[r²SCAN] cubic NiRuGa2 (Fm-3m): V/N = 12.8 Å³ per atom
[r2SCAN+rVV10] Cu6Sn2SiS9 (C2): V/N = 18.9 Å³ per atom